{"compound": "F diffusion along the Σ5 (001) twist grain boundary in bcc Mo", "method": "RPBE", "remark": "the same calculation in r2SCAN missed its lab check", "segregation energy from the Mo lattice interior, most stable bulk site as reference (negative = stable segregation) [eV]": -2.14}